Computed values

Crystal, Space group, Method, Compression modulus [GPa]
Pd2ZnAl, Fm-3m, r2SCAN, 167
Ge1 Ru4 Sc5, P4/mmm, r2SCAN, 138
K7BaLu2B15O30, R32, r2SCAN, 59
I2 In1, Pnna, r2SCAN+rVV10, 14
B4 Ti1 V1, Immm, r2SCAN, 277
Cs3 K1 Sn2 Zn2, Pm, r2SCAN, 13
Ti4WIr5, P4/mmm, r2SCAN, 266
B2 Ba1 F8, C2/m, r2SCAN, 43
GaSnO(BO3), Pnma, r2SCAN, 89
ZrCu6Al6, Immm, r2SCAN, 136
Ca2 Cu1 Ir2, Immm, r2SCAN, 103
anti-Ruddlesden–Popper Ba4As2O, -, r2SCAN+rVV10, 44
K3MoO3(PO4), C2/m, r2SCAN, 39
C16H16N2O4Zn, P2/c, r2SCAN+rVV10, 12
MgZnTe2, I-42d, r2SCAN+rVV10, 45
Mn3 Mo1 Sc2, C2/m, r2SCAN, 76
Ti6NiP2, P-62m, r2SCAN, 160
Bi1 Ca3 P1, Pm-3m, r2SCAN+rVV10, 41
C1 N1 O2 Y4, I4/mmm, r2SCAN, 157
Au2 Ge1 P2, C2/m, r2SCAN, 93
Zn2Sn2As3P, C2, r2SCAN+rVV10, 68
Cr2 Fe3 Mn1 O24 P6, P1, r2SCAN+U, 156
Cr2Rh3Ir3, P-6m2, r2SCAN, 267
SrLa3Au4, P4/mmm, r2SCAN, 65